| formula | symmetry | case | functional | remark | result |
|---|---|---|---|---|---|
| indium(III) phosphide | - | vacancy–N defect pair (Va_{P}–N_{P}), charge +3, Cs symmetry, local vibrational mode: the highest of 3, mainly a stretch of In-N | PBEsol at r2SCAN's lattice | - | harmonic wavenumber (64-site cell, one k-point) 493 cm-1 |
| bare Ru(0001) | - | Si atom (in CH3Cl2Si; bonded to C and 2 Cl, and to Ru of the surface) of reacted SiMeCl3 (split into CH3Cl2Si (on Ru) and Cl (on Ru)), coverage 0.99 per nm² | RPBE ΔSCF on r2SCAN+rVV10 geometries | not checked against measurements; other products may be lower | core-level Si 2p3/2 binding-energy shift (relative to Si bonded to C and 3 Cl in gaseous SiMeCl3, after adding the adsorbate-free surface's work function) -3.24 eV |
| non-crystalline Al2O3 with 7.2 surface OH groups per square nanometer | - | MoOF4 adsorbed on a full inhibitor layer of acetylacetone (enol) (bound by Hacac + OH* → C5H7O2* + H2O; 3.6 per nm²), less one molecule per cell,, surface cell area 1.11 nm², p = 10 Pa | transition-state theory on optB88-vdW//r2SCAN+rVV10 | not checked against measurements; one patch of a glass that a learned potential made; the slab has a lower form; with estimated vibrations | log10 of the equilibrium fractional coverage by the intact molecule, ignoring reactions (400 °C) -5.2 |
| ZnO (P63mc) with La on 2.78% of the Zn sites (1.2×10²¹ cm⁻³) | - | periodic array of neutral dopants, at the undoped r2SCAN lattice, site symmetry 3m | r2SCAN | not checked against measurements | mean nearest-neighbor distance of La 2.253 Å; shortest nearest-neighbor distance of La 2.241 Å; longest nearest-neighbor distance of La 2.290 Å; displacement of La from the lattice site 0.03 Å; mean nearest-neighbor distance of the replaced atom in the undoped host 1.973 Å |
| amorphous In-Zn oxide (In:Zn = 1:1) | - | 11 O atoms (those within 4 Å of the defect) at interstitial H (charge -1; as H on metal; nearest metals In at 1.7 Å, In at 1.9 Å, In at 2.7 Å, In at 2.8 Å and In at 3.4 Å) | r2SCAN | not checked against measurements; a learned potential made the glass; usually not the lowest form at this charge; without the cell's charged background, about 0.2 eV higher per unit of positive charge | mean initial-state O 1s binding-energy shift (relative to the same atoms without the defect) 0.03 eV |
| InGaZnO4 (amorphous, low density, 5.24 g/cm³) | - | O atom (bonded to 2 In and 1 Ga; 3.00 Å from the defect) at an O vacancy (charge +2; the missing O was bonded to 1 In and 2 Ga; nearest metals Ga at 1.9 Å, Ga at 2.2 Å, In at 2.7 Å, Ga at 3.2 Å and Zn at 3.5 Å) | r2SCAN | not checked against measurements; a learned potential made the glass; without the cell's charged background, about 0.2 eV higher per unit of positive charge; with the core hole its sign may differ | initial-state O 1s binding-energy shift (relative to its element's mean in the defect-free film) 0.15 eV; initial-state O 1s binding-energy shift (relative to the same atom without the defect) 0.32 eV |
| hexagonal SiC (4H, P6₃mc) containing 3.8×10²⁰ P atoms/cm³ in place of 0.781% of the C atoms | - | dopants: neutral and periodic, site: quasi-cubic, neighbors: 4 Si, lattice: undoped r2SCAN, site symmetry: 3m, SOC: off | TASK on r2SCAN geometries | the same calculation in HSE06 missed its lab check; another form is close in energy, and other methods may prefer it | calculated change in the band gap (undoped host with as many electrons in jellium) -0.010 eV; optical effective mass (undoped host with as many electrons in jellium) 0.390 m_e; unscreened plasma energy (undoped host with as many electrons in jellium) 1.16 eV |
| a-Si3N4 | - | reaction Si-N + NH3 → Si-NH2 + H-N of one molecule with one Si-N bond, single site chosen for a low-energy TS and product: bond length 1.65 Å, Si under attack bound to 4 N, departing N bound to 3 Si with angles of 118° and 132° to that bond | r2SCAN on r2SCAN+rVV10 geometries | the same calculation in r2SCAN+rVV10 missed its lab check on reaction energies; a learned potential made the glass; the attacked bond doesn't fully break | reaction energy (from the free gas and the empty glass, negative if favourable) 0.05 eV |
| tetragonal P4mm PbTiO3(001) ferroelectric capacitor with Pt(001) electrodes under short-circuit boundary conditions | - | 17 cation planes thick, ending in PbO, fcc Pt strained to fit the film, abrupt single-domain model, with La in place of all the outermost cations at its top interface, polarized away from the top interface | PBEsol with a finer k-mesh on r2SCAN+rVV10 geometries | the same calculation in HSE06 missed its lab check; a band edge is near the Fermi level in r2SCAN+rVV10, so carriers may spill into the film | electron barrier (interface that the polarization points away from) 1.51 eV; electron barrier (interface that the polarization points toward) 0.78 eV; hole barrier (interface that the polarization points away from) 0.16 eV; hole barrier (interface that the polarization points toward) 0.90 eV |
| monoclinic hafnium dioxide | P21/c | N–Al defect pair (N_{O}–Al_{Hf}), charge +1, spin 1/2, on the O site with 3 Hf at a mean 2.08 Å, about C1 symmetry, nucleus: O with 3 Hf at 2.05 to 2.13 Å, 2.64 Å from the atom with the most spin | PBEsol on HSE06 geometries | this charge is never the stable one | isotropic ¹⁷O hyperfine coupling a -12.6 MHz; axial ¹⁷O hyperfine coupling b (A∥ = a + 2b) -3.48 MHz; net spin on the atom (in its Voronoi cell) 0.024 electrons |
| amorphous In-Ga-Zn oxide (In:Ga:Zn = 3:1:2) | - | O atom (bonded to 3 In and 1 Ga at 1.85 to 2.36 Å), defect-free, quenched sample 3 | LAK on r2SCAN geometries | such values missed their lab check; a learned potential made the glass | quadrupole coupling C_Q of ¹⁷O -3.89 MHz |
| polar orthorhombic (Pca21) Hf0.5Zr0.5O2 with Mg on 3.12% of the cation sites and compensating vacancies on 1.56% of the O sites | - | (111) film at 0% biaxial strain, one quasi-random Zr16Hf15MgO63 cell | r2SCAN+rVV10 | - | density 7.998 g/cm³; effective polar phonon frequency 305 cm-1 |
| decomposition of surface-bound NH3 to surface-bound NH2 and hydrogen adatom on Ni(111) | - | - | rev-vdW-DF2 | - | N-H distance in the transition state (breaking bond) 1.50 Å; magnitude of the transition state's imaginary frequency (rigid slab) 1076 cm-1; net Bader charge on the adsorbate in the transition state -0.13 e; zero-point correction to the forward barrier -0.18 eV |
| amorphous In-Ga-O with In:Ga = 1:2 | - | O atom (bonded to 4 In; 3.63 Å from the defect) at interstitial H (charge -1; as H on metal; nearest metals Ga at 1.5 Å, Ga at 2.1 Å, In at 2.8 Å, Ga at 2.8 Å and In at 2.9 Å) | LAK on r2SCAN geometries | such values missed their lab check; a learned potential made the glass; usually not the lowest form at this charge | quadrupole coupling C_Q of ¹⁷O 2.49 MHz |
| reaction MoO(acac)2* → MoO(acac)* + acac* on Mo(110) | - | acac: acetylacetonate | RPBE//rev-vdW-DF2 | the barrier may be far too high, as the path may not begin at the reactant's lowest pose | activation barrier from the adsorbed reactant 0.20 eV |
| IrH(PF3)3 adsorbed on the Ir (111) facet | - | - | r2SCAN+rVV10//rev-vdW-DF2 | the same calculation in rev-vdW-DF2 missed its lab check | formation energy (against Ir(s), HF(g), PH3(g) and H2(g)) -9.60 eV |
| gaseous Ru(CO)(PMe3) | - | name: carbonyl(trimethylphosphine)ruthenium | binary-encounter-Bethe (BEB) theory on Hartree-Fock orbitals with an ωB97M-V threshold | not checked against measurements; Hartree-Fock's electronic state may differ from DFT's; a ground state's spin is unsure | peak total electron-impact ionization cross section 22.6 Å²; electron energy at the peak of the ionization cross section 72 eV |
| (0001)-oriented wurtzite Al0.67Sc0.33N between shorted (111)-oriented platinum electrodes | - | thickness 16 cation planes, cation-ordered alloy (zigzag chains of the less abundant cation), fcc-Pt strained in plane to the ferroelectric, atomically sharp interfaces, monodomain | r2SCAN+rVV10 | not checked against measurements | out-of-plane electric field in the film (negative if it opposes the polarization) 0.9 MV/cm |
| near-interfacial O_i defect in an a-Al2O3/a-InGa3Zn2O8 stack | - | 1.2 Å into the amorphous Al2O3 from interface 2, bonded to 1 Ga + 1 O + 1 Zn at charge +2, bonded to 2 Al + 1 Zn at charge -2 | HISS | one site in one model; a metastable level in HSE06; includes a wider rearrangement of the stack; not converged with the cell's size; the same calculation in HSE06 missed its lab check | transition level above valence band of amorphous InGa3Zn2O8 (-1/-2) 2.13 eV |
| nitrided SiO2 film on a 4H-SiC(11-20) substrate | - | Si atom (bonded to 4 O at 1.61 to 1.66 Å; 1.6 Å into the amorphous SiO2 from the interface) in a stack | r2SCAN ΔSCF on HSE06 geometries | atoms' shifts narrowly missed their lab check; one small model of the interface; the frozen core made Si's shifts 12% too large in test molecules; includes this model's interface dipole | core-level Si 2p binding-energy shift (relative to the mean line inside the 4H-SiC) 2.78 eV |
| wurtzite Al0.83Sc0.17N doped with 4.17% Lu on the cation sites | - | fully relaxed, single Al38Sc8Lu2N48 SQS | r2SCAN+rVV10 | - | mean Born effective charge of N (perpendicular to c) -2.67 e; mean Born effective charge of N (along c) -2.82 e |
| the reaction RhCp(CO)2* → Rh(CO)2* + (Cp)* on Rh(111) precovered with 12.7 H per nm² | - | 1.57 nm² cell | harmonic transition-state theory on r2SCAN+rVV10//rev-vdW-DF2 | the same calculation in rev-vdW-DF2 missed its lab check on clean surfaces' barriers; DFT didn't follow the whole path; the slab's lower magnetic state isn't used; may be too fast, as any rise to the separated fragments isn't counted | log10 of the forward rate constant in s⁻¹ (200 °C) 6.3; log10 of the forward rate constant in s⁻¹ (300 °C) 7.4; log10 of the forward rate constant in s⁻¹ (400 °C) 8.3; log10 of the reaction probability per collision from the gas (300 °C, if the layer doesn't block it) 0.0 |
| CH3NCH2 adsorbate on an ε-TaN(10-11) slab with N termination | - | - | RPBE//rev-vdW-DF2 | the same calculation in rev-vdW-DF2 missed its lab check | adsorption energy (negative if bound) -2.18 eV; formation energy (against CH4(g), NH3(g) and H2(g)) 1.13 eV |
| gaseous WF6(NMe3) | - | - | PBE0-D3(BJ) | - | dipole moment 5.73 D; HOMO energy -9.18 eV; calculated HOMO-LUMO gap 5.86 eV; zero-point energy 368.9 kJ/mol; standard entropy at 298 K 467 J/(mol K); harmonic wavenumber of the strongest infrared band 666 cm-1 |